Simulation summary

AgAsSe3 (Pbca) by r2SCAN+rVV10 => net magnetic moment μ 0.00 μ_B/atom
BiTa2S7 (P21/m) by r2SCAN+rVV10 => formation energy from the elements -0.81 eV atom⁻¹
tetragonal Co4Fe3Ti (P4/mmm, no. 123) by r²SCAN => formation energy from the elements -0.25 eV atom⁻¹
CoGaNbS4 (Pnnm) by r2SCAN+rVV10 => mean atomic volume 19.2 A^3/atom
MnSnO3 (R3c) by a study of an altermagnet's splitting in HSE06 (with r2SCAN+U's k-mesh correction) (remark: from a coarse k-mesh) => average altermagnetic splitting ⟨ΔE⟩ from HSE06 0.033 eV
orthorhombic Sn2GaCoSb3 (Pmn2_1, no. 31) by r2SCAN+rVV10 => mean atomic volume 23.4 A^3/atom
triclinic Ni2TeS2 (P1, no. 1) by r2SCAN+rVV10 => mean atomic volume 18.1 A^3/atom
VRuRhIr (Pmmm) by r²SCAN => formation energy from the elements -0.38 eV atom⁻¹
rhombohedral Cr3KCs2H12 (R-3m, no. 166) by r²SCAN => energy gain ΔE of the spin-spiral (SS) state vs. the lowest collinear state 7.8 meV per magnetic atom, spin-spiral rotation angle per unit length 364 ° per nm, spin-spiral period 10 Å, deviation from collinearity of the nearest mutually rotated spins in the spin spiral 60 deg
triclinic HfScY2La3BaO12 (P-1, no. 2) by HSE => calculated minimum vertical gap between the valence and conduction bands 6.01 eV, calculated E_gap with SO coupling 5.97 eV
tetragonal ZnAg2 (I4/mmm, no. 139), NSP calculation by r2SCAN+rVV10 => calculated E_g 0.00 eV
CuPdO2 (I4122) by r2SCAN+U => largest atom-resolved magnetic moment 0.65 μ_B, saturation magnetization 0.00 T, lowest energy among non-FM spin configurations, referenced to FM -22 meV per magnetic atom
triclinic Mo3BN5 (P-1, no. 2) by r²SCAN => mean atomic volume 10.1 A^3/atom
orthorhombic CdCs2Ge4(023) slab (Fddd, no. 70) by r²SCAN => surface energy γ 0.15 J/m²
monoclinic MnLaBaF7 (P2_1/c, no. 14) by HSE => mean atomic volume 15.1 A^3/atom
orthorhombic MnGeO4 (Pmma, no. 51), start: r²SCAN by spin-polarised G0W0@r2SCAN => energy of the lowest unoccupied d state above the CBM (G0W0 from r2SCAN) 0.00 eV